Simulation summary

## reaction Ru(chd)(CO)3(g) + 3 O3(g) → Ru(s) + C6H6(g) + 3 CO2(g) + H2(g) + 3 O2(g), chd: 1,3-cyclohexadiene
CCSD(T) with measured sublimation enthalpies results
reaction enthalpy at 298 K: -11.58 eV

## reaction Mo(N(CH3)2)4(g) + 3 Zn(C2H5)2(g) → Mo(s) + 3 Zn(g) + HN(CH3)2(g) + 15/2 C2H4(g) + 3 HCN(g) + 7 H2(g)
ωB97M-V with measured sublimation enthalpies results
remark: this method missed its lab check
reaction enthalpy at 298 K: 9.68 eV

## reaction Ir(C2H4)2Cp(g) + 25/2 O3(g) → Ir(s) + 2 C2H4(g) + 5 CO2(g) + 25/2 O2(g) + 5/2 H2O(g)
ωB97M(2) with measured sublimation enthalpies results
remark: the same calculation in ωB97M-V missed its lab check
reaction enthalpy at 298 K: -49.87 eV

## reaction Rh(EtCp)(chd)(g) + 69/2 H2O2(g) → Rh(s) + 13 CO2(g) + 43 H2O(g), chd: 1,3-cyclohexadiene
CCSD(T) with measured sublimation enthalpies results
reaction enthalpy at 298 K: -114.45 eV

## reaction of MoI4(g) with 3 SiH3N(CH3)2(g) to give MoSi2(s), SiI4(g), 3 CH3NCH2(g) and 6 H2(g)
CCSD(T) with measured sublimation enthalpies and rev-vdW-DF2's formation energy of the solid results
reaction enthalpy at 298 K: -0.38 eV

## the reaction TiCl4(g) + SiCl4(g) + 4 H2(g) → TiSi(s) + 8 HCl(g)
CCSD(T) with measured sublimation enthalpies and rev-vdW-DF2's formation energy of the solid results
reaction enthalpy at 298 K: 5.51 eV

## net ALD reaction TaCl5(g) + 9/2 Si2H6(g) → TaSi2(s) + 9/2 SiH4(g) + 9/2 H2(g) + 5/2 SiCl2(g)
ωB97M-V with measured sublimation enthalpies and rev-vdW-DF2's formation energy of the solid results
remark: this method missed its lab check
reaction enthalpy at 298 K: 0.29 eV